DFT results

crystal; symmetry; system; method; result
trigonal NiPd3O8; No. 164; -; r²SCAN; bulk modulus 61 GPa
hexagonal Ta2IrAl3; No. 194; -; GGA-PBEsol; "elastic shear modulus 114 GPa; tensile modulus 287 GPa"
orthorhombic Be3Sn2P4Se; No. 36; -; r²SCAN; net magnetic moment μ 0.0 μB/atom
monoclinic Zn16SnP12; No. 15; temperature: 300; Boltzmann equation in r2SCAN; "r2SCAN direction-averaged lattice thermal conductivity κL at 300 K 0.90 W m⁻¹ K⁻¹; lattice thermal conductivity along the least conductive direction at 300 K (BTE, r2SCAN) 0.68 W m⁻¹ K⁻¹; anisotropy factor κ_lat(max)/κ_lat(min) at T = 300 K from the BTE with the r2SCAN meta-GGA 1.56; average relative linewidth ⟨Γ/ω⟩ at 300 K from the r2SCAN phonon Boltzmann equation 4.58 %; fraction of the phonon thermal conductivity carried by interband tunneling at 300 K (r2SCAN BTE) 48.29 %"